First-principles data

crystal  symmetry  system  observed  method  remark  result
Pt2NiPdO8  P-1  -  -  DFT-r2SCAN  -  hole conductivity effective mass (directional harmonic mean) 1.839 m0
Mg2AgGaTe3Se  #8  -  -  DFT (LDA)  -  hole conductivity effective mass (directional harmonic mean) 0.292 m0
Mo4Ru6CoNi  Cm  +0.75% uniaxial strain along [001]  -  DFT-PBEsol  -  calculated band-gap energy 0.00 eV
α-bismuth ferrite  -  -  -  PBEsol+DMFT  -  calculated band-gap energy 3.03 eV
Ge7Si  #115  +2% [100] uniaxial strain  -  rev-vdW-DF2  -  lowest zone-centre optic mode frequency (negative when imaginary) 65.03 cm-1
CrRh2  #62  -  -  MACE-MPA-0 (machine-learned potential)  -  lowest zone-centre optic mode frequency (negative when imaginary) 93.98 cm-1
hafnium silicate  #216  -2.4% [110] uniaxial strain  unstrained HfSiO4 (amorphous): band gap 6.0 eV  DFT-PBEsol  -  calculated band-gap energy 4.85 eV
SnC2O4  C2/c  -1.5% biaxial strain in the (001) plane  -  DFT-HSE06  -  calculated band-gap energy 3.70 eV
NaLaNiCuAs2  #187  -  -  PET-OMat-S (machine-learned potential)  -  cell volume per atom 20.6 Å³/atom
In4Ga2N3As3  P-4m2  -  -  PET-MAD-S 1.6 (machine-learned potential)  without LO-TO splitting  highest Γ-point phonon frequency 491 cm-1
MoW6  #12  -  -  GFN1-xTB (tight binding)  -  isotropic shear modulus μ (Hill approximation) 127.4 GPa; E_VRH 326.2 GPa; polycrystalline Poisson's ratio ν (Hill average) 0.281; polycrystalline P-wave velocity 5.034 km/s; transverse sound velocity v_t of the polycrystalline aggregate 2.779 km/s; elastic Debye temperature θ_D 356.9 K
Sr3RuFe2O9  #164  -  -  DFT-HSE06  -  maximum atom-resolved spin moment 3.930 Bohr magnetons
In2PbMnCl6  #148  -  -  DFT-HSE06  -  net magnetization 0.50 Bohr magnetons per atom
In6WO12  #148  ε_biax = -0.75% in the (11-20) plane  -  DFT-HSE06  -  calculated minimum direct band gap 3.824 eV; strain energy per atom 1.363 meV atom⁻¹; ⟨σ_∥⟩ (tension positive) -2.083 GPa
L12 Fe3Ga  -  +0.75% [111] uniaxial strain  -  optPBE-vdW  -  net magnetization 1.74 Bohr magnetons per atom
Pt5CuP  #123  -  -  PET-MAD-S 1.6 (machine-learned potential)  without LO-TO splitting  highest Γ-point phonon frequency 328 cm-1
Ag7Cu  C2/m  -  -  EAM (force field)  without LO-TO splitting  highest Γ-point phonon frequency 182 cm-1
RhRu5  #65  -  -  DFT-r2SCAN  -  elastic Debye temperature θ_D 563.8 K
MgCd3SSe3  #156  ε_biax = -3% in the (0001) plane  -  DFT-PBEsol  -  calculated band-gap energy 0.87 eV
RbVSiO4  #33  -  -  PBE+U  -  net magnetization 0.29 Bohr magnetons per atom
TaW2Pb  #40  -  -  N12  -  density of states N(E) averaged over approximately E_F ± 0.2 eV 0.495 states/eV per atom
TiCu2Ga5  #139  -  -  PET-OMat-S (machine-learned potential)  -  incompressibility 94 GPa
ZrTi2SnS8  #12  -  -  DFT-r2SCAN  -  shortest S–neighbor distance in the first coordination shell 2.449 Å; maximum first-shell S–neighbour separation r_max 2.568 Å
KNiRhCl6  #162  -  -  PBEsol+SOC  -  maximum atom-resolved spin moment 1.262 Bohr magnetons; maximum absolute local orbital moment 0.118 Bohr magnetons